Computed values

HSE06 gives CaMnRuSi$_{2}$ (#119) (uud spin arrangement) a DOS near E$_{F}$ (about ±0.4 eV) of 0.365 states/eV per atom, a spin polarisation near the Fermi level of -1.07 % and a highest spin magnetic moment among all atomic sites of 3.464 μB.

PBEsol+D3(BJ) predicts that BaAuSn (#194) has a computed band gap of 0.00 eV.

r²SCAN+D3(BJ) gives C2H8ClN5O (P-1) a maximum first-shell bond length around nitrogen of 1.391 Å.

SevenNet-0 (machine-learned potential) predicts that Hf$_{4}$Si$_{2}$CN (#164) has a single-crystal elastic constant C44 of 91.46 GPa, an isotropic Poisson ratio (VRH) of 0.320, an isotropic aggregate V$_{P}$ of 4.879 km s⁻¹, a transverse acoustic velocity v$_{T}$ in polycrystalline form of 2.512 km s⁻¹ and an elastic Debye temperature θ$_{D}$ of 336.6 K.

SevenNet-0 (machine-learned potential) predicts that β-molybdenum disilicide (uniaxial [0001] strain of +1.5%) has an energy relative to the unstrained structure of 0.479 meV per atom and a σ$_{uniaxial}$ (tensile > 0) of 0.656 GPa.

r²SCAN+D4+SOC gives C$_{10}$H$_{6}$Te$_{2}$ (#2) (-3.6% biaxial (001) strain at constant perpendicular cell length) a computed minimum direct energy gap of 2.209 eV.

r2SCAN gives HgMg2Te3 (Imm2) a compression modulus of 38 GPa.

PBEsol gives YZnAl (P63/mmc) (-1.2% biaxial strain in the (0001) plane) (remark: doubtful: the average over energy may be far from the value at the Fermi level itself, and can even change the other way) a DOS near E$_{F}$ (about ±0.2 eV) of 0.580 states/eV per atom.

r²SCAN-L gives ZrTiPd$_{2}$Cu$_{2}$Al$_{2}$ (#115) (uniaxial [001] strain of +1.5%) a DOS near E$_{F}$ (about ±0.2 eV) of 0.465 states/eV per atom, an energy relative to the unstrained structure of 0.854 meV per atom and a σ$_{uniaxial}$ (tensile > 0) of 0.876 GPa.

PET-OMAD-S (machine-learned potential) predicts that KNiO6I (P312) has a compression modulus of 55 GPa.

PBEsol+SOC gives Gd$_{2}$Mn$_{2}$O$_{7}$ (#12) a net spin moment of 1.81 μB per atom.

HSE06+D3(BJ) gives hexagonal Sb$_{2}$Te (uniaxial [11$\bar{2}$0] strain of +1.5%) a DOS near E$_{F}$ (about ±0.2 eV) of 0.066 states/eV per atom, an energy relative to the unstrained structure of 1.138 meV per atom and a σ$_{uniaxial}$ (tensile > 0) of 0.860 GPa.

r²SCANh gives MgPbSnTe$_{3}$ (#156) (uniaxial [0001] strain of -3%) a computed minimum direct energy gap of 0.995 eV.

r²SCAN+D3(BJ) predicts that ZrW2Se8 (P-3m1) has a harmonic mean of the directional hole effective masses of 0.571 mₑ.

rev-vdW-DF2 gives TaMo$_{3}$Se$_{6}$Te$_{2}$ (#8) (uniaxial [100] strain of +2%) a DOS near E$_{F}$ (about ±0.4 eV) of 0.391 states/eV per atom.

MS1 gives In6WO12 (R-3) (+1.6% biaxial strain in the (10-10) plane) a computed band gap of 2.34 eV.

optPBE-vdW predicts that Gd$_{3}$SnS (#221) has a DOS near E$_{F}$ (about ±0.2 eV) of 1.433 states/eV per atom, a spin polarisation near the Fermi level of -47.48 % and a highest spin magnetic moment among all atomic sites of 6.694 μB.

r2SCAN gives Hf4NiGa (P4/mcc) a DOS near E$_{F}$ (about ±0.4 eV) of 1.052 states/eV per atom.

HSE06+D3(BJ) predicts that Mg$_{4}$Te$_{2}$I$_{3}$Br (#8) has a volume of 28.5 A^3/atom.

PBEsol gives Cu$_{2}$SnSTe$_{2}$ (#156) a min. optical phonon freq. at Γ (imag. as negative) of 35.48 cm-1.

PBEsol gives Cd6Hg2Se5Te3 (P3m1) an enthalpy of formation of -0.39 eV per atom.

M05 predicts that K2NaLaF6 (I4/m, tetragonal) (biaxially strained by -1.5% in the (001) plane) has a computed minimum direct energy gap of 9.347 eV.

optB86b-vdW predicts that MgIrLi2 (P4/mmm) has an enthalpy of formation of -0.07 eV per atom.

PBEsol predicts that LaMnSiN (P4/nmm) (-1.2% uniaxial strain along [001]) has an energy relative to the unstrained structure of 1.641 meV per atom and a σ$_{uniaxial}$ (tensile > 0) of -2.862 GPa.